Formula & Space group & System & Functional & Remark & CQ(⁹¹Zr) [MHz] \\
\hline
monoclinic ZrO2 & P21/c, no. 14 & Se dopant on an O site, charge -1, spin 1/2, on the O site with 3 Zr at a mean 2.09 Å, about C1 symmetry, nucleus: Zr with 7 O at 2.04 to 2.34 Å and 1 Se at 3.42 Å, 4.03 Å from the atom with the most spin & PBEsol on HSE06 geometries & not checked against measurements; the sign means little, as η is near 1 & 27.3 \\